First-principles data

compound  case  method  remark  aluminum 2p3/2 core-electron binding energy shift (ΔCEBE) from the same level in the substrate [eV]  initial-state part of BE(Al 2p3/2) − BE(substrate Al 2p3/2) [eV]  Al 2p3/2 XPS shift due to final-state effects, measured from the substrate's own peak [eV]
bare AlN(10-10)  surface Al atom (bonded to 3 N, and to C of the adsorbate; level with the adsorbate-free surface's top heavy atom; one of 2 alike) beside adsorbed HfCp(NMe2)3 (with a ligand detached from its metal), coverage 0.59 per nm²  r2SCAN ΔSCF on r2SCAN+rVV10 geometries  its lab check passed, but had no case like this; partly dissociated, with a bond stretched by over 18%; at best metastable, as a reacted form is lower  0.14  0.23  -0.09